{"formula": "LiLaVAs₂", "sg": "#47", "case": "FM state", "xc": "WC", "remark": "doubtful: it includes the strain energy of another functional's geometry", "formation energy [eV per atom]": -0.70}
{"formula": "MgNiPCl", "sg": "#119", "xc": "LDA", "remark": "doubtful: it includes the strain energy of another functional's geometry", "formation energy [eV per atom]": -0.50}
{"formula": "HfSi", "sg": "#63", "experimental value": "HfSi (Pnma): formation enthalpy = -142 kJ/mol (298 K)", "xc": "PET-MAD-S 1.6 (machine-learned potential)", "remark": "doubtful: it relaxed to a cell whose proportions differ from the given one's by over 8%", "formation energy [eV per atom]": -0.49}
{"formula": "BaPd₂PAs", "sg": "#99", "xc": "revPBE", "remark": "doubtful: it includes the strain energy of another functional's geometry", "formation energy [eV per atom]": -0.73}
{"formula": "ordered W₀.₅Mo₀.₅Te₂", "sg": "#6", "xc": "LDA", "remark": "doubtful: it includes the strain energy of another functional's geometry", "formation energy [eV per atom]": -0.19}
{"formula": "Mn2Co4GeSb", "sg": "R-3m", "xc": "rVV10", "formation energy [eV per atom]": -0.08}
{"formula": "IrPdCo2Ge4", "sg": "Pm", "xc": "PET-OMat-S (machine-learned potential)", "formation energy [eV per atom]": -0.27}
{"formula": "BaSnO3", "sg": "R-3c", "xc": "r2SCAN", "remark": "doubtful: it includes the strain energy of another functional's geometry", "formation energy [eV per atom]": -2.50}